Q: What does rev-vdW-DF2 give for cyclo[CH(SiCl₃)CHCHCHCH]* ⟶ (Cp)* + SiCl₃* on TaSi₂(101̄2) with Si termination?
A: The Si-C bond length in the transition state (breaking bond) is 2.02 Å, the imaginary frequency of the transition state (magnitude, rigid slab) is 92 1/cm, the q_ads(TS), net Bader charge is -0.58 e and the E_ZPE(TS) − E_ZPE(IS) is -0.05 eV.

Task: estimate the LDA result for wurtzite-structure Al₀.₇₅Sc₀.₂₅N with 8.33% of its cation sites occupied by Gd (zero stress, single Al₃₂Sc₁₂Gd₄N₄₈ SQS, homogeneous polarization switching via the nonpolar h-BN-like phase).
Answer: spontaneous polarisation along c, taken as half the switched charge 109.1 μC/cm2